First-principles data

Crystal	Space group	Case	Method	Result
ordered Ti<sub>0.5</sub>Hf<sub>0.5</sub>Cr<sub>2</sub>	F-43m	-	revTPSS	density of electronic states g(E) within roughly 0.2 eV on either side of the Fermi level 0.568 states/eV per atom
MgY3O	Pm-3m	-	SCAN+rVV10	density of electronic states g(E) within roughly 0.2 eV on either side of the Fermi level 0.494 states/eV per atom
ZnFeZr<sub>2</sub>	P4/mmm	-	HSE06	density of electronic states g(E) within roughly 0.2 eV on either side of the Fermi level 0.444 states/eV per atom; spin polarisation of the electronic states near the Fermi level -3.35 %; max. atomic spin moment m<sub>s</sub> 2.680 Bohr magnetons
Ti<sub>4</sub>BN<sub>3</sub>	Pm-3m	-	HSE06	density of electronic states g(E) within roughly 0.2 eV on either side of the Fermi level 0.277 states/eV per atom; G<sub>Hill</sub> 200.3 GPa; VRH-averaged elastic modulus E 485.3 GPa; c<sub>11</sub> 573.4 GPa; c<sub>12</sub> 134.1 GPa; c<sub>44</sub> 188.3 GPa
Cr2Pt	Fd-3m	-	PBEsol	density of electronic states g(E) within roughly 0.2 eV on either side of the Fermi level 1.113 states/eV per atom; G<sub>Hill</sub> 81.43 GPa; VRH-averaged elastic modulus E 222.5 GPa; c<sub>11</sub> 418.8 GPa; c<sub>12</sub> 207.1 GPa; c<sub>44</sub> 68.25 GPa
ZnCuSb	Cmcm	at the lattice parameters of CuZnBi	r2SCAN+rVV10	density of electronic states g(E) within roughly 0.2 eV on either side of the Fermi level 0.271 states/eV per atom
L12 TaRh3	Pm-3m	+6.75% shear strain between [110] and [001]	WC	density of electronic states g(E) within roughly 0.2 eV on either side of the Fermi level 0.549 states/eV per atom; average Fermi velocity 5.168 10⁵ m/s
InPdPtSc	F-43m	-1.2% biaxial strain parallel to (111)	r2SCAN	density of electronic states g(E) within roughly 0.2 eV on either side of the Fermi level 0.445 states/eV per atom; average Fermi velocity 7.069 10⁵ m/s; strain energy 4.154 meV atom⁻¹; mean in-plane stress (negative in compression) -3.213 GPa